DFT results

A Ga atom (bonded to 5 O at 1.90 to 2.00 Å) in amorphous InGaO_x (In/Ga = 1/2) (pristine structure from quench run 2) was studied in LAK on r2SCAN geometries (remark: such values missed their lab check; a learned potential made the glass; the sign means little, as η is near 1), where its ⁷¹Ga quadrupolar coupling constant C_Q equals -16.3 MHz.

Within LAK on r2SCAN geometries, a Ga atom (bonded to 4 O; 2.60 Å from the defect) at an O vacancy (charge +2; the missing O was bonded to 2 Ga and 2 Zn; nearest metals Zn at 1.8 Å, Zn at 2.5 Å, Ga at 2.5 Å, Ga at 2.6 Å and Zn at 3.5 Å) in amorphous InGaZnO4 of low density (5.24 g/cm³) (remark: such values missed their lab check; a learned potential made the glass; includes a lasting rearrangement of the glass) is found to have a ⁷¹Ga quadrupolar coupling constant C_Q of -11.3 MHz.

Within LAK on r2SCAN geometries, a Ga atom (bonded to 4 O; 3.98 Å from the defect) at interstitial H (charge +1; as a hydroxyl; nearest metals Zn at 2.4 Å, Zn at 2.6 Å, Zn at 2.9 Å, In at 2.9 Å and In at 3.4 Å) in a-In–Ga–Zn–O with cation ratio In:Ga:Zn = 1:1:2 (remark: such values missed their lab check; a learned potential made the glass) is found to have a ⁷¹Ga quadrupolar coupling constant C_Q of -9.6 MHz.

Within HSE06 on r2SCAN geometries, a Ga atom (bonded to 5 O; 3.37 Å from the defect) at an O vacancy holding two H (charge +2; as one H on metal and a hydroxyl; the missing O was bonded to 2 Ga and 2 Zn; nearest metals Ga at 1.8 Å, Zn at 2.2 Å, Ga at 2.3 Å, Zn at 2.5 Å and Ga at 3.2 Å) in amorphous GaZnO_x (Ga/Zn = 5/1) (remark: such values missed their lab check; a learned potential made the glass) is found to have a ⁷¹Ga quadrupolar coupling constant C_Q of -18.3 MHz.

Within LAK on r2SCAN geometries, a Ga atom (neighbours O at 1.83, 1.88 and 1.94 Å; H at 1.57 Å; nearest metal Zn at 3.04 Å; 1.57 Å from the defect) at an O vacancy holding one H (charge -1; as H on metal; the missing O was bonded to 1 Ga and 3 Zn; nearest metals Zn at 1.4 Å, Zn at 1.4 Å, Zn at 1.6 Å, Zn at 3.4 Å and Zn at 3.4 Å) in amorphous In-Ga-Zn oxide (In:Ga:Zn = 1:3:6) (remark: such values missed their lab check; a learned potential made the glass; metals trap two of the electrons, and in HSE06 such forms are almost never as stable as charge +1) is found to have a ⁷¹Ga quadrupolar coupling constant C_Q of 23.7 MHz and an electric-field-gradient (EFG) asymmetry η of 0.64.

Within DFT (r2SCAN), a Ga atom (bonded to 4 O; 3.54 Å from the defect) at an O vacancy holding one H (charge +1; as H on metal; the missing O was bonded to 3 Ga; nearest metals Ga at 1.7 Å, Ga at 2.7 Å, Zn at 3.2 Å, Ga at 3.3 Å and Zn at 3.5 Å) in a-In–Ga–Zn–O with cation ratio In:Ga:Zn = 1:2:1 (remark: such values missed their lab check; a learned potential made the glass) is found to have a ⁷¹Ga quadrupolar coupling constant C_Q of -21.7 MHz and an electric-field-gradient (EFG) asymmetry η of 0.24.

Within HSE06 on r2SCAN geometries, a Ga atom (bonded to 4 O at 1.83 to 1.90 Å) (the higher in coupling of 2 such) in a-In–Ga–Zn–O with cation ratio In:Ga:Zn = 3:1:2 (pristine structure from quench run 7) (remark: such values missed their lab check; a learned potential made the glass) is found to have a ⁷¹Ga quadrupolar coupling constant C_Q of 19.4 MHz.

A Ga atom (with a share of the trapped electrons; neighbours O at 1.91, 1.98, 1.98 and 2.03 Å; nearest metal In at 2.83 Å; 3.22 Å from the defect) at interstitial H (charge -1; as a hydroxyl; nearest metals Ga at 2.5 Å, Ga at 2.6 Å, Ga at 2.6 Å, In at 2.9 Å and In at 2.9 Å) in a-In–Ga–Zn–O with cation ratio In:Ga:Zn = 2:3:1 was studied in DFT (r2SCAN) (remark: such values missed their lab check; a learned potential made the glass; it may ionize in a larger cell; metals trap two of the electrons, and in HSE06 such forms are almost never as stable as charge +1), where its ⁷¹Ga quadrupolar coupling constant C_Q equals 13.7 MHz and its electric-field-gradient (EFG) asymmetry η equals 0.74.

Within LAK on r2SCAN geometries, a Ga atom (neighbours O at 1.83, 1.86, 1.88 and 1.91 Å; nearest metal Ga at 2.99 Å; 3.99 Å from the defect) at an O vacancy (charge +2; the missing O was bonded to 1 In and 2 Ga; nearest metals Ga at 2.6 Å, In at 2.7 Å, Ga at 3.1 Å, Ga at 3.3 Å and Zn at 3.4 Å) in amorphous In-Ga-Zn oxide (In:Ga:Zn = 1:4:1) (remark: such values missed their lab check; a learned potential made the glass; includes a lasting rearrangement of the glass) is found to have a ⁷¹Ga quadrupolar coupling constant C_Q of -9.0 MHz and an electric-field-gradient (EFG) asymmetry η of 0.87.

A Ga atom (bonded to 4 O; 2.54 Å from the defect) at an O vacancy (charge +2; the missing O was bonded to 2 In and 1 Ga; nearest metals In at 2.2 Å, Ga at 2.5 Å, Zn at 3.2 Å, Zn at 3.3 Å and In at 3.3 Å) in amorphous In-Ga-Zn oxide (In:Ga:Zn = 5:1:6) was studied in HSE06 on r2SCAN geometries (remark: such values missed their lab check; a learned potential made the glass; includes a lasting rearrangement of the glass), where its ⁷¹Ga quadrupolar coupling constant C_Q equals 26.3 MHz.

A Ga atom (bonded to 4 O; 3.85 Å from the defect) at an O vacancy holding two H (charge +2; as one H on metal and a hydroxyl; the missing O was bonded to 1 Ga and 3 Zn; nearest metals Ga at 1.7 Å, Zn at 2.1 Å, Zn at 2.2 Å, Zn at 2.7 Å and Ga at 3.0 Å) in a-In–Ga–Zn–O with cation ratio In:Ga:Zn = 1:3:2 was studied in HSE06 on r2SCAN geometries (remark: such values missed their lab check; a learned potential made the glass; includes a lasting rearrangement of the glass), where its ⁷¹Ga quadrupolar coupling constant C_Q equals -16.0 MHz.

Within LAK on r2SCAN geometries, a Ga atom (bonded to 5 O; 2.54 Å from the defect) at interstitial H (charge -1; as a hydroxyl; nearest metals Ga at 2.4 Å, Ga at 2.4 Å, Ga at 2.5 Å, Ga at 2.8 Å and Ga at 3.2 Å) in Ga$_2$O$_3$ with an amorphous structure (remark: such values missed their lab check; a learned potential made the glass; metals trap two of the electrons, and in HSE06 such forms are almost never as stable as charge +1; includes a lasting rearrangement of the glass) is found to have a ⁷¹Ga quadrupolar coupling constant C_Q of 14.3 MHz.